Simulation summary

At the r2SCAN meta-GGA level, Ag₅F₈ (C2/m) shows an average Bader charge of Ag of 1.07 e and an average Bader charge of F of -0.67 e.
According to r2SCAN meta-GGA, La₂ScIn (P2₁/m) has a 5d orbital population per La atom (occupied states) of 2.4, an occupied La 5d band centre relative to E_F of -1.15 eV, a 4f orbital population per La atom (occupied states) of 0.1, an occupied La 4f band centre relative to E_F of -0.73 eV, a 3d orbital population per Sc atom (occupied states) of 1.6 and an occupied Sc 3d band centre relative to E_F of -0.90 eV.
According to r2SCAN meta-GGA, LiB(OH)₄ (Pbca) has an electron DOS effective mass of 0.57 m_0, an effective density of states in the conduction band at 300 K of 1.1e+19 cm^-3, an energy offset of the second conduction band from the first of 1.30 eV, a m_h* of 12 m_0, a hole density-of-states effective mass of 11 m_0 and a valence-band effective DOS at 300 K of 8.9e+20 cm^-3.
At the r2SCAN meta-GGA level, BaAgGaSn2 (I-4m2) shows a Bader volume averaged over Ba sites of 28.6 Å^3, a Bader volume averaged over Ag sites of 24.7 Å^3, a Bader volume averaged over Ga sites of 22.9 Å^3 and a Bader volume averaged over Sn sites of 30.1 Å^3.